{"formula": "ZrTc2Sn", "sg": "Fm-3m", "xc": "r2SCAN", "formation energy per atom [eV atom⁻¹]": -0.24}
{"formula": "Sr2MgS3", "sg": "P-3m1", "xc": "r2SCAN+rVV10", "formation energy per atom [eV atom⁻¹]": -2.16}
{"formula": "P4S14", "sg": "P-1", "xc": "r2SCAN+D4", "formation energy per atom [eV atom⁻¹]": -0.12}
{"formula": "VO2 (vanadium dioxide)", "sg": "Imma", "case": "without spin polarization", "measured": "VO2 (alpha, P21/c): formation enthalpy = -2.4653 eV/atom (298 K)", "xc": "r2SCAN", "formation energy per atom [eV atom⁻¹]": -2.51}
{"formula": "NaBaCrH6", "sg": "F-43m", "xc": "r2SCAN", "formation energy per atom [eV atom⁻¹]": -0.39}
{"formula": "La2SnTe3", "sg": "P-4m2", "xc": "r2SCAN+rVV10", "formation energy per atom [eV atom⁻¹]": -1.53}
{"formula": "Au3Zn", "sg": "Pm-3m", "xc": "r2SCAN", "formation energy per atom [eV atom⁻¹]": -0.12}
{"formula": "YFe4O6", "sg": "R-3m", "xc": "r2SCAN+U", "formation energy per atom [eV atom⁻¹]": -1.94}
{"formula": "Ni3Pt", "sg": "P63/mmc", "xc": "PBE", "formation energy per atom [eV atom⁻¹]": -0.04}
{"formula": "Rb2Mn5O10", "sg": "C2/m", "xc": "r2SCAN", "formation energy per atom [eV atom⁻¹]": -2.05}
{"formula": "K2HfS3", "sg": "P6_3/mcm", "xc": "r2SCAN+rVV10", "formation energy per atom [eV atom⁻¹]": -1.71}
{"formula": "Cs3As11", "sg": "P1", "case": "without spin polarization", "xc": "r2SCAN+rVV10", "formation energy per atom [eV atom⁻¹]": -0.35}